First-principles data

1. monoclinic Sc₆TeSe₃ in #11: DFT (r2SCAN) net spin magnetisation including spin-orbit coupling 0.85 μB per formula unit
2. tetragonal SnGa₂Y₅ in #140: DFT (r2SCAN) net spin magnetisation including spin-orbit coupling 0.78 μB per formula unit